Cu(100) (clean surface), ordered monolayer of the thiol C10H5F17S (R-SH → RS* + ½ H2, R = 1H,1H,2H,2H-perfluorodecyl), molecular coverage 2.63 nm⁻², 1 per periodic cell | optB88-vdW on rev-vdW-DF2 geometries (remark: this kind of calculation missed its lab check; without the metal adatoms that real thiolates bind; such changes were mostly too negative; noisy by about 0.05 eV) | work function difference (coated minus uncoated) -0.90 eV
OH-terminated α-Al2O3(0001) with a bridging OH density of 15.3 nm⁻², ordered monolayer of the aminosilane C15H35NSi (O-H* + R-SiMe2(NMe2) → O-SiMe2R* + HNMe2, R = undecyl), molecular coverage 2.04 nm⁻², 2 per periodic cell | optB88-vdW on rev-vdW-DF2 geometries (remark: this kind of calculation missed its lab check; such changes were mostly too negative) | work function shift ΔΦ on coating (vacuum-level step, excluding band bending) 0.28 eV
bare W(110), ordered monolayer of the phosphonic acid C11H25O3P (R-PO(OH)2 → RPO3H* + ½ H2, R = undecyl), 4.72 molecules per nm², 1 per cell | optB88-vdW on rev-vdW-DF2 geometries (remark: this kind of calculation missed its lab check; such changes were mostly too negative; noisy by about 0.05 eV) | work function difference (coated minus uncoated) -3.05 eV
HfO2(-111) (monoclinic, clean surface), ordered monolayer of the thiol C6HF5S (R-SH → RS* + H*, R = pentafluorophenyl, H* on a surface anion), molecular coverage 2.29 nm⁻², 1 per periodic cell | optB88-vdW on rev-vdW-DF2 geometries (remark: this kind of calculation missed its lab check; such changes were mostly too negative) | work function shift ΔΦ on coating (vacuum-level step, excluding band bending) 0.20 eV
pristine (111) face of Cu2O, ordered monolayer of the thiol C11H24OS (R-SH → RS* + H*, R = 11-hydroxyundecyl, H* on a surface anion), molecular coverage 4.84 nm⁻², 3 per periodic cell | r2SCAN+rVV10 on rev-vdW-DF2 geometries (remark: this kind of calculation missed its lab check; such changes were mostly too negative; a non-stoichiometric surface may be more stable; the molecules pull a cation off the surface, and may etch it) | work function shift ΔΦ on coating (vacuum-level step, excluding band bending) -0.61 eV
bare (101)-oriented anatase TiO2 substrate, ordered monolayer of the thiol C11H24OS (R-SH → RS* + H*, R = 11-hydroxyundecyl, H* on a surface anion), molecular coverage 5.17 nm⁻², 2 per periodic cell | BEEF-vdW on rev-vdW-DF2 geometries (remark: this kind of calculation missed its lab check; such changes were mostly too negative; protons moved, so the layer isn't quite the equation's product) | work function shift ΔΦ on coating (vacuum-level step, excluding band bending) -0.39 eV
bare monoclinic WO3(001), ordered monolayer of the carboxylic acid C19H38O2 (R-COOH → RCOO* + H*, R = octadecyl, H* on a surface anion), 3.69 molecules per nm², 2 per cell | r2SCAN+rVV10 on rev-vdW-DF2 geometries (remark: this kind of calculation missed its lab check; such changes were mostly too negative; protons moved, so the layer isn't quite the equation's product) | work function shift ΔΦ on coating (vacuum-level step, excluding band bending) -1.95 eV
Ta(110) (clean surface), ordered monolayer of the thiol C12H26S (R-SH → RS* + ½ H2, R = dodecyl), molecular coverage 3.72 nm⁻², 2 per periodic cell | optB88-vdW on rev-vdW-DF2 geometries (remark: this kind of calculation missed its lab check; such changes were mostly too negative; noisy by about 0.05 eV) | work function difference (coated minus uncoated) -2.08 eV